Compound, System, Functional, Ruthenium Bader net charge at a total defect charge of +2 [e], Ruthenium Bader net charge at a total defect charge of 0 [e], Ruthenium Bader net charge at a total defect charge of -1 [e]
tetragonal GeO2, Ru atom occupying a Ge lattice site (Ru_Ge), DFT-r2SCAN, 2.23, 1.95, 1.63